First-principles data

Task: estimate the r²SCAN result for IrRh$_3$ [P6$_3$/mmc].
Answer: density of states within about 0.4 eV of the Fermi level 1.531 states/eV per atom

Q: What does PBEsol give for Ti4Ni3Pt3 [Amm2] (1 + 1 superlattice)?
A: The density of states within about 0.4 eV of the Fermi level is 0.750 states/eV per atom.